Task: estimate the r2SCAN+rVV10 result for the reaction Al* + 3 F* + CH3COOH(g) → Al vacancy + AlF2(CH3COO)(g) + HF(g) at a top Al atom (originally bonded to 5 F) on α-AlF3(01-12) at its fivefold site (1.92 nm² cell) (remark: this method missed its lab check on which materials etch).
Answer: net reaction energy per atom removed 5.19 eV

Q: What does r2SCAN+rVV10 give for the reaction Sc* + 3 F* + 2 NMe3(g) → Sc vacancy + ScF3(NMe3)2(g) at a top Sc atom (originally bonded to 5 F) on ScF3(100), fivefold site (1.62 nm² cell) (remark: not checked against measurements; includes a rearrangement of the surface; the vacancy's form may be peculiar to r2SCAN+rVV10)?
A: The net reaction energy per atom removed is 2.43 eV.